First-principles data

According to HSE06, La<sub>4</sub>Ag<sub>2</sub>As<sub>4</sub>SO (space group Cm) (remark: doubtful: the cell and its end members may not have kept one structure) has a ΔH<sub>mix</sub> relative to La<sub>2</sub>AgAs<sub>2</sub>O (C2/m) and La<sub>2</sub>AgAs<sub>2</sub>S (C2/m) of 41.36 meV/atom.